Computed values

Li2CaGeO4 (space group I-42m) was studied in DFT-r2SCAN, where its density-of-states mass of the electrons equals 0.49 mₑ, its electron mass in the lightest direction equals 0.42 mₑ, its electron mass in the heaviest direction equals 0.54 mₑ, its electrons' distance to the next band at their edge equals 1.94 eV, its density-of-states mass of the holes equals 2.72 mₑ and its hole mass in the lightest direction equals 2.85 mₑ.
Within r²SCAN+rVV10, SrAgP (space group P6_3/mmc) is found to have a density-of-states mass of the electrons of 2.14 mₑ, an electron mass in the lightest direction of 0.40 mₑ, an electron mass in the heaviest direction of 1.92 mₑ, an electrons' distance to the next band at their edge of 0.11 eV, a density-of-states mass of the holes of 0.39 mₑ and a hole mass in the lightest direction of 0.14 mₑ.
Within DFT-r2SCAN, TlFeO2 (space group I-42d) is found to have a density-of-states mass of the electrons of 2.92 mₑ, an electron mass in the lightest direction of 0.65 mₑ, an electron mass in the heaviest direction of 3.16 mₑ, an electrons' distance to the next band at their edge of 0.44 eV, a density-of-states mass of the holes of 5.72 mₑ and a hole mass in the lightest direction of 1.44 mₑ.
Within r²SCAN+D4, LiAuS (space group Fddd) is found to have a density-of-states mass of the electrons of 0.23 mₑ, an electrons' least distance to the next band, among the states near their edge of 0.72 eV, an electron mass in the lightest direction of 0.17 mₑ, an electron mass in the heaviest direction of 0.42 mₑ, an electrons' distance to the next band at their edge of 0.81 eV and a density-of-states mass of the holes of 1.40 mₑ.